Computed values

r2SCAN+U run on Co3Cu2O5 in P3m1 finished: calculated VBM–CBM gap = 1.47 eV
r2SCAN run on Mg3IrO6 in P21/c finished: E_f = -2.04 eV per atom
r2SCAN+rVV10 run on CsF9Zr2 in I-42m finished: magnetization M = 0.00 Bohr magnetons per atom
r2SCAN run on FeGeOs2 in Fm-3m finished: volume = 13.5 A^3/atom
r2SCAN+rVV10 run on Nb2O5 in C222_1 finished: E_f = -2.91 eV per atom; vs measured: Nb2O5 (phase not stated): formation enthalpy = -462.96 kcal/mol (298 K)
PBEsol run on AlMn4Ti5 in P4/mmm finished: shear modulus of elasticity = 63 GPa, elastic modulus (E) = 169 GPa
r2SCAN run on Cd3IrO6 in R-3 finished: crystallographic density D_x = 8.04 g/cm³, cohesive energy = 3.76 eV per atom
r2SCAN+U run on GdNi3O6 in P2_1/c finished: incompressibility = 106 GPa